Calculated properties

When the band of the symmetric C-H stretch of CH3 bonded to C (mixed with the symmetric C-H stretch of CH2 bonded to two C; one mode per cell) at the reacting site before the step O-H* + O-Si(nPr)Cl2* → (O)2Si(nPr)Cl* + HCl (earlier: Si(nPr)Cl3 binds at O-H and loses Cl as HCl) on amorphous SiO₂ surface model (OH coverage = 4.1 nm⁻²) (simulation cell of 1.5 nm²) is calculated with r²SCAN+rVV10 (remark: such values missed their lab check in r2SCAN+rVV10; one small patch, and a learned potential made the glass), the harmonic wavenumber is 3020 cm-1, the anharmonic wavenumber (Morse estimate) is 2893 cm-1 and the harmonic wavenumber with D in place of H is 2169 cm-1.

When the band of the rock of NH2 bonded to Si (5 modes per cell) at the reacting site before the step N-H* + Hf(NEtMe)4 → N-Hf(NEtMe)3* + HNEtMe on β-Si3N4(0001) with 6.0 NH2 and 6.0 NH per nm² (1.5 nm² cell) is calculated with r²SCAN+rVV10 (remark: such values missed their lab check in r2SCAN+rVV10), the harmonic wavenumber (as seen by a field normal to the surface) is 899 cm-1 and the harmonic wavenumber (as seen by a field parallel to the surface) is 877 cm-1.